First-principles data

When RhNb2Hf2 in #139 is calculated with r2SCAN, the volume-normalised absorption cross-section of a small spherical particle in water over 400–700 nm is 13 μm²/μm³ and the volume-normalised absorption cross-section of a small spherical particle in water over 700–1350 nm is 4.2 μm²/μm³.

When Al3Zr5Hf in #193 is calculated with r2SCAN, the volume-normalised absorption cross-section of a small spherical particle in water over 400–700 nm is 12 μm²/μm³ and the volume-normalised absorption cross-section of a small spherical particle in water over 700–1350 nm is 5.1 μm²/μm³.

We ran r2SCAN on AlPd12Sb3 in #123 and found that its volume-normalised absorption cross-section of a small spherical particle in water over 400–700 nm is 13 μm²/μm³ and its volume-normalised absorption cross-section of a small spherical particle in water over 700–1350 nm is 3.4 μm²/μm³.

When IrSc3Ge3 in #63 is calculated with r2SCAN, the volume-normalised absorption cross-section of a small spherical particle in water over 400–700 nm is 14 μm²/μm³ and the volume-normalised absorption cross-section of a small spherical particle in water over 700–1350 nm is 5.9 μm²/μm³.